{"formula": "In2O3 (Ia-3) with F on 2.08% of the O sites (9.5×10²⁰ cm⁻³)", "case": "periodic array of neutral dopants, at the undoped r2SCAN lattice, no spin-orbit coupling", "xc": "LAK on r2SCAN geometries", "remark": "not checked against measurements", "penetration of the Fermi level into the rigid conduction band of the undoped host filled with as many electrons [eV]": 1.172, "DOS(EF) of the pristine host under equivalent rigid-band electron doping [per eV per cm³]": 1.6e+21}
{"formula": "Ru(0001), with a quarter layer of O in hcp hollows (2×2)", "case": "Cl atom (bonded to 3 Ru of the surface) of the adsorbed product of the step MoO2Cl2 → MoO2Cl* + Cl*, coverage 0.99 per nm²", "xc": "r2SCAN on r2SCAN+rVV10 geometries", "remark": "the product may have lower forms", "atoms-in-molecules (AIM) charge on Cl in the ground state [e]": -0.39, "Bader charge of Cl with the core hole (hole charge included) [e]": 0.02, "extra electrons in the adsorbate's Bader volumes with the core hole relative to the ground state (overestimate of charge transfer)": 0.65}
{"formula": "I atom loss from gaseous GeI4 to form GeI3", "xc": "ωB97M-V//ωB97X-D3(BJ)", "remark": "not checked against measurements", "BDE(0 K) [eV]": 2.20}
{"formula": "gas-phase dissociation NbO(OMe)⁺ → Nb(OMe) + O⁺", "xc": "ωB97M-V//ωB97X-D3(BJ)", "remark": "not checked against measurements", "D(0 K) [eV]": 14.22}
{"formula": "gas-phase reaction BF3(SMe2) → BF3 + Me2S", "xc": "ωB97M-V//PBE0-D3(BJ)", "remark": "this method missed its lab check", "BDE_298 [kJ mol⁻¹]": 41.6, "reaction Gibbs free energy at 298 K and 1 bar [kJ mol⁻¹]": -3, "reaction Gibbs free energy at 500 K and 1 bar [kJ mol⁻¹]": -34, "reaction Gibbs free energy at 700 K and 1 bar [kJ mol⁻¹]": -64}
{"formula": "interstitial Ga impurity in hydrogenated silicon carbonitride dielectric (amorphous SiCN:H, [H] = 39 at.%)", "case": "defect charge +1, EF at mid-gap, mean over cells (lowest-energy site in each)", "xc": "r2SCAN+rVV10 on r2SCAN geometries", "remark": "not checked against measurements; the glass is a bond-switching model; the glass settled further in some cells", "solution energy with bulk gallium as the reference state [eV]": 1.44, "solution energy with a gas-phase Ga atom as reference [eV]": -1.59}
{"formula": "Br/Si(001)-(2×1), Br-covered everywhere but the reaction site", "case": "reaction Si2H6(g) → SiH3* + SiH3* (dissociative adsorption) at the two atoms of one dimer (bare Si and bare Si), 2.36 nm² surface cell", "xc": "HSE06-D3(BJ)//r2SCAN+rVV10", "remark": "not checked against measurements", "E_ads before reaction (negative = bound) [eV]": -0.80, "E(product) − E(separated reactants) [eV]": -2.76}
{"formula": "GaSb", "sg": "F-43m", "case": "shifted antiphase boundary on (110), after sliding sideways from the ideal structure, repeated every 30 Å", "xc": "TASK on r2SCAN geometries", "remark": "not checked against measurements; a shift away from the gap comes only from the repetition", "calculated narrowing of the energy gap Eg [eV]": 0.116, "valence band edge shift with respect to the perfect crystal [eV]": 0.143, "CBM shift relative to the perfect crystal [eV]": 0.027}